First-principles data

Formula, Symmetry, Functional, Permittivity at 633 nm (ε1), Permittivity at 633 nm (ε2)
Zr5Sb3Se, P63/mcm, r2SCAN meta-GGA, -4.5, 15
BaCuZn, P63/mmc, r2SCAN meta-GGA, -12, 10
MgCoP, "P4/nmm, #129", r2SCAN meta-GGA, 0.65, 9.4
BaAgIn₅, "P4/mmm, #123", r2SCAN meta-GGA, -19, 17